| crystal | space group | method | remark | result | experiment |
|---|---|---|---|---|---|
| YFeIr | Imma | DFT (r2SCAN) | - | largest atom-resolved magnetic moment 2.91 Bohr magnetons; μ0M 0.60 T; magnitude of the spin polarisation P at the Fermi energy 30 % | - |
| EuCl3 (europium(III) chloride) | P63/m | r²SCAN+rVV10 | - | largest atom-resolved magnetic moment 6.24 Bohr magnetons; μ0M 0.71 T; energetic preference for ferromagnetism over the lowest-lying alternative ordering 3 meV per magnetic atom | - |
| ScZrZn2 | Fm-3m | DFT (r2SCAN) | the magnetic order is undecided | largest atom-resolved magnetic moment 0.22 Bohr magnetons; μ0M 0.00 T; magnitude of the spin polarisation P at the Fermi energy 0.0 %; energetic preference for ferromagnetism over the lowest-lying alternative ordering -3 meV per magnetic atom | - |
| HfCoH3 | Cmcm | DFT (r2SCAN) | - | largest atom-resolved magnetic moment 1.06 Bohr magnetons; μ0M 0.00 T; magnitude of the spin polarisation P at the Fermi energy 0.0 %; energetic preference for ferromagnetism over the lowest-lying alternative ordering -52 meV per magnetic atom | - |
| CrNiB2 | Amm2 | DFT (r2SCAN) | - | largest atom-resolved magnetic moment 0.57 Bohr magnetons; μ0M 0.22 T; magnitude of the spin polarisation P at the Fermi energy 23 %; energetic preference for ferromagnetism over the lowest-lying alternative ordering 9.7 meV per magnetic atom | - |
| cubic rubidium manganese trichloride | - | r²SCAN+U+rVV10 | - | largest atom-resolved magnetic moment 4.45 Bohr magnetons; μ0M 0.00 T; energetic preference for ferromagnetism over the lowest-lying alternative ordering -43 meV per magnetic atom | RbMnCl3 (phase not stated): ordered moment = 4.2 μB (for Mn, 4.2 K, from (102) magnetic line, neutron diffraction) |
| VMnFe2Co2 | P3m1 | DFT-PBE | - | largest atom-resolved magnetic moment 2.27 Bohr magnetons; μ0M 1.39 T; magnitude of the spin polarisation P at the Fermi energy 56 % | - |
| TiTe (titanium monotelluride) | P63/mmc | r²SCAN+rVV10 | - | largest atom-resolved magnetic moment 1.27 Bohr magnetons; μ0M 0.00 T; magnitude of the spin polarisation P at the Fermi energy 0.0 %; energetic preference for ferromagnetism over the lowest-lying alternative ordering -91 meV per magnetic atom | - |